formula  symmetry  functional  hole effective mass (harmonic mean over directions) [m_0]
SnGeS2  P1  r2SCAN+rVV10  0.399